When PtSn3O8 [P2/m] (partner: Au(111)) is calculated with r2SCAN, the work of adhesion W_ad on Au(111) (r2SCAN) is 0.37 J m-2 and the r2SCAN wetting ratio with Au(111) is 0.21.